Computed values

ordered Al₀.₅In₀.₅N (#166)
functional: DFT-LDA
lowest optical phonon frequency at Γ (imaginary shown as negative): 188.4 cm^-1
⟨ε∞⟩: 7.079

ordered Ga₀.₅Al₀.₅N (#156), +3% strain along [0001], no Poisson relaxation
functional: r²SCAN
theoretical lowest direct bandgap: 3.028 eV